Formula  Symmetry  Case  Theory  Remark  Result
amorphous InGaZnO4  -  O atom (neighbours Ga at 1.85 Å (which has 3 O), Zn at 1.92 Å (5 O), In at 2.14 Å (5 O), Zn at 2.16 Å (4 O); 2.58 Å from the defect) at an O vacancy (charge +1; the missing O was bonded to 1 In, 1 Ga and 2 Zn; nearest metals Ga at 1.8 Å, Zn at 2.1 Å, Zn at 2.1 Å, In at 2.7 Å and In at 3.2 Å)  r2SCAN meta-GGA  not checked against measurements; a learned potential made the glass; this form is never the stable one in HSE06  ¹⁷O Fermi contact term -44.9 MHz; ¹⁷O hyperfine principal value (smallest in magnitude) -36.0 MHz; ¹⁷O hyperfine tensor eigenvalue of second-largest magnitude -36.2 MHz; largest-magnitude principal component of the oxygen-17 hyperfine interaction -62.5 MHz
Ag at the Σ3 (112)[1-10] symmetric tilt grain boundary (coherent twin) in bcc Mo  -  substituting for Mo, 2.74 solute atoms per nm²  LAK + Landauer transport  the same calculation in r2SCAN missed its lab check on pure metals' clean boundaries; may not be converged  solute contribution to the specific grain boundary resistance 0.173 fΩ m²; specific resistance 0.849 fΩ m²; mean electron reflection probability 49.5 %; Landauer conductance per unit area 0.5825 ×10¹⁵ S/m²
amorphous SiOₓ with x = 1.75 (modelled as Si40O70)  -  reaction Si-Si + HF → Si-F + H-Si of one molecule with one Si-Si bond, at one 2.37 Å bond picked for a low transition state, with the attacked Si bonded to 3 O and 1 Si, and the leaving Si to 3 O and 1 Si at angles of 107°, 110° and 112° to the bond  r2SCAN on r2SCAN+rVV10 geometries  not checked against measurements; the glass is a bond-switching model  energy of the unreacted molecule adjacent to the bond vs. the isolated molecule and guest-free glass -0.38 eV
CH3* → CH2* + H* on N/Ti-terminated TiN(100)  -  -  r2SCAN+rVV10//rev-vdW-DF2  not checked against measurements  ΔEr (each adsorbed species calculated separately) 1.59 eV
organosilicate glass (SiCOH) with two methyl groups to three Si (modelled as Si27C18O45H54)  -  one H2 molecule, at one cell's bottleneck, centred 1.58 Å from the nearest atom of the undisturbed glass, closest contact H to H 2.11 Å  transition-state theory on r2SCAN+rVV10  not checked against measurements; the glass is a bond-switching model; uncertain by an order of magnitude or more; a real film may be far more permeable  decadic logarithm of the gas permeability coefficient in mol·m⁻¹·s⁻¹·Pa⁻¹ for that cell at infinite dilution and 25 °C -14.5; decadic logarithm of the gas permeability coefficient in mol·m⁻¹·s⁻¹·Pa⁻¹ for that cell at infinite dilution and 200 °C -13.8; decadic logarithm of the gas permeability coefficient in mol·m⁻¹·s⁻¹·Pa⁻¹ for that cell at infinite dilution and 400 °C -13.3
breaking of the silicon-silicon bond in Si(OH)3-SiH3 (a molecular model of silicon) by HF under aqueous conditions  -  explicit solvation by 4 further H2O, 1 mol dm⁻³ etchant, by an associative mechanism  r2SCAN-D4/SMD//B3LYP-D4  this method missed its lab check  Gibbs free energy of association of the separated reactants into the reactant complex at 25 °C 12.8 kJ mol⁻¹; Gibbs free energy change at 25 °C from the separated reactants to transition state 1 (Si-F bond-forming step) 48.9 kJ mol⁻¹; free energy of intermediate 1 (adduct) at 25 °C with respect to the separated reactants 28.6 kJ mol⁻¹; ΔG_TS2 (Si-Si breaking, T = 25 °C, relative to the free reactants) 63.6 kJ mol⁻¹; ΔG of the second intermediate vs. separated reactants (bond broken, new group bound to the center, 25 °C) 43.3 kJ mol⁻¹; Gibbs free energy of TS3 (H transfer) relative to the separated reactants at 25 °C 42.8 kJ mol⁻¹
process e⁻ + PH(OH) → PH⁻ + OH (DEA, gas phase)  -  -  PBE0-D3(BJ)//ωB97X-D3(BJ)  not checked against measurements  thermochemical threshold at 0 K 2.78 eV
bare Ir(111)  -  surface Ir atom (bonded to H and 9 Ir, and to B of the adsorbate; 0.1 Å above the adsorbate-free surface's top heavy atom; one of 2 alike) beside reacted BH3 (split into BH (on Ir) and 2 × H (on Ir)), coverage 0.98 per nm²  RPBE ΔSCF on r2SCAN+rVV10 geometries  its lab check passed, but had no case like this; other products may be lower  Ir 4f7/2 binding energy (referenced to the Fermi level, calibrated to one measured line) 60.73 eV; XPS chemical shift of Ir 4f7/2 from the substrate component -0.08 eV
the reaction Ru(CH2CHCH2)2* + O* → Ru(CH2CHCH2)* + CH2CHCH2O* on Ru(0001)  -  -  optB88-vdW//rev-vdW-DF2  this method puts whole depositions too far uphill  ΔEr (each adsorbed species calculated separately) 0.73 eV
amorphous In-Ga-Zn oxide (In:Ga:Zn = 1:1:4)  -  O atom (bonded to 1 In and 3 Zn; 3.30 Å from the defect) at interstitial H (charge +1; as a hydroxyl; nearest metals Zn at 2.4 Å, Ga at 2.5 Å, Zn at 2.7 Å, Zn at 2.7 Å and Zn at 2.7 Å)  HSE06 on r2SCAN geometries  such values missed their lab check; a learned potential made the glass; includes a lasting rearrangement of the glass  electric quadrupole coupling constant C_Q of the O-17 nucleus 3.03 MHz
bare NiSi(010), in the setting Pnma, whose b is the shortest axis  -  C atom (in C5CrO5; bonded to O and Cr; one of 4 alike) of reacted Cr(CO)6 (split into C5CrO5 (on Ni and Si) and CO (on Ni)), coverage 0.89 per nm²  PBEsol ΔSCF on r2SCAN+rVV10 geometries  its lab check passed, but had no case like this; the thin slab distorts; the surface is metastable, as it has a lower form; other products may be lower  C 1s binding energy (referenced to the Fermi level, calibrated to one measured line) 286.30 eV
vapor-phase SiH2 insertion into a bond of TiI4 producing Ti(SiH2I)I3  -  -  r2SCAN-D4//ωB97X-D3(BJ)  the same calculation in ωB97M-V missed its lab check on transition metals' reaction enthalpies  reaction enthalpy ΔHr (298 K) -165.6 kJ mol⁻¹
amorphous In-Ga oxide (In:Ga = 3:1)  -  Ga atom (bonded to 5 O; 3.58 Å from the defect) at interstitial H (charge +1; as a hydroxyl; nearest metals In at 2.4 Å, Ga at 2.6 Å, In at 2.7 Å, In at 2.9 Å and Ga at 3.2 Å)  r2SCAN meta-GGA  not checked against measurements; a learned potential made the glass; without the cell's charged background, about 0.2 eV higher per unit of positive charge; with the core hole its sign may differ  initial-state Ga 1s core-level binding energy shift relative to the Ga average in the defect-free film 0.07 eV; Ga 1s BE shift (initial state only, same atom, defective minus pristine) 0.03 eV
isolated Ru adatom on Co(0001) whose top layer contains Sb at a fraction of 1/4  -  -  transition-state theory on r2SCAN+rVV10 with RPBE's prefactor  not checked against measurements; the adatom is metastable, as it's lower once it enters or rearranges the surface; the added element's arrangement is assumed; the prefactor is assumed, and may be tenfold off  kex per path, adatom ↔ surface atom (T = 25 °C) 0.00082 s⁻¹; kex per path, adatom ↔ surface atom (T = 100 °C) 0.96 s⁻¹; kex per path, adatom ↔ surface atom (T = 250 °C) 3000 s⁻¹; kex per path, adatom ↔ surface atom (T = 400 °C) 260000 s⁻¹
Ti2CN  I4_1/amd, no. 141  substitutional Cu on the C site, ordered alloy  r2SCAN meta-GGA  not checked against measurements  Cu impurity formation energy, referenced to bulk Cu and diamond 4.40 eV
monoclinic hafnium oxide  -  substitutional Al on the Hf site adjacent to substitutional F on the O site, charge +1, spin 1/2, on the O site with 3 Hf at a mean 2.08 Å, about C1 symmetry, nucleus: Al with 5 O at 1.84 to 2.00 Å, part of the defect, 2.91 Å from the atom with the most spin  r2SCAN on HSE06 geometries  a lower, rearranged state exists  aluminum-27 nuclear quadrupole coupling eQV_zz/h 9.61 MHz; Voronoi spin population of the atom -0.004 electrons
Ce-alloyed polar Pca2₁ HfO2 with Ce on 6.25% of cation sites  -  (001) film, -1% epitaxial strain, one Hf30Ce2O64 SQS supercell  DFT-LDA  not checked against measurements  mean static relative permittivity at constant strain 21.7; εzz^S (static, z along the film normal) 22.2; average ion-clamped dielectric constant ε∞ 5.34; static dielectric tensor component ε11 at fixed strain, with 1 along the long axis a 19.3; εb at fixed strain (static) 23.4; static dielectric constant parallel to the polarization axis c at constant strain 22.2
diffusion of the Si self-interstitial along the Σ9 (221)[1-10] symmetric tilt grain boundary in fluorite CoSi2  -  -  RPBE  not checked against measurements; a path might leave an antisite behind; the defect's lowest form includes an antisite, and might come apart  lowest-direction migration energy relative to bulk -2.01 eV; migration barrier in the easiest direction minus the bulk's, plus the segregation energy -2.55 eV
amorphous carbon hydrogenated to 36 at.% H (model composition C96H54)  -  one H2O molecule, bottleneck in one glass model, ring made of 28 carbon atoms, centred 1.41 Å from the nearest unperturbed host atom, closest guest–host contact H–C at 1.91 Å  r2SCAN+rVV10  the glass is a bond-switching model; for the intact gas, which may also react with the glass  hop length d over the migration barrier 8.4 Å; largest net host-atom displacement for the hop across the barrier 0.1 Å; ΔE‡ for that one hop from the shallower to the deeper site (coarser settings) 1.21 eV; single-jump Ea from the more stable side (coarser settings) 1.42 eV
copper (Cu)  Fm-3m, no. 225  cleavage fracture on a (111) plane decorated with Nb_Cu substitutional defects, niobium sheet concentration 4.52/nm², equivalent to 1 in every 4 primitive planar cells, neutral supercell, split at an interlayer distance of 2.06 Å  r2SCAN meta-GGA  -  rigid decohesion energy at an opening of 0.25 Å 0.268 J/m2; rigid decohesion energy at an opening of 0.45 Å 0.677 J/m2; rigid decohesion energy at an opening of 0.5 Å 0.786 J/m2; rigid decohesion energy at an opening of 0.65 Å 1.111 J/m2; rigid decohesion energy at an opening of 0.9 Å 1.602 J/m2; rigid decohesion energy at an opening of 1.4 Å 2.311 J/m2
amorphous In-Ga-Zn oxide (In:Ga:Zn = 1:1:2)  -  O atom (bonded to 1 Ga and 3 Zn; 3.42 Å from the defect) at interstitial H (charge -1; as a hydroxyl; nearest metals Zn at 2.3 Å, Zn at 2.4 Å, In at 2.5 Å, Zn at 2.8 Å and Zn at 3.1 Å)  r2SCAN meta-GGA  such values missed their lab check; a learned potential made the glass; metals trap two of the electrons, and in HSE06 such forms are almost never as stable as charge +1  electric quadrupole coupling constant C_Q of the O-17 nucleus 2.15 MHz; η (EFG) 0.87
otherwise H-saturated Si(001)(2×1) containing rebonded SB steps  -  reaction Si2Cl6(g) → Si2Cl5* + Cl* (dissociative adsorption) at two neighbouring rebonded atoms at a step's foot (bare Si and bare Si), 4.73 nm² surface cell  r2SCAN+rVV10  -  change in zero-point energy on adsorption, before reaction 0.01 eV; difference in zero-point energy between the product and the separated reactants (product minus reactants) 0.03 eV
aqueous Si(CH2SiH3)2F-CH2SiH3  -  before any attack on the bond shown by the dash  B3LYP-D4/C-PCM  -  interatomic distance r(Si-C) for the bond to the departing group 1.859 Å
amorphous In-Ga-Zn oxide (In:Ga:Zn = 2:1:1)  -  O atom (bonded to 1 In, 1 Ga and 1 Zn; 3.38 Å from the defect) at an O vacancy holding one H (charge +1; as H on metal; the missing O was bonded to 3 In and 1 Zn; nearest metals Zn at 1.9 Å, In at 2.1 Å, In at 2.5 Å, In at 2.6 Å and Zn at 3.5 Å)  r2SCAN meta-GGA  not checked against measurements; a learned potential made the glass; without the cell's charged background, about 0.2 eV higher per unit of positive charge; with the core hole its sign may differ  initial-state O 1s core-level binding energy shift relative to the O average in the defect-free film 0.23 eV; O 1s BE shift (initial state only, same atom, defective minus pristine) 0.17 eV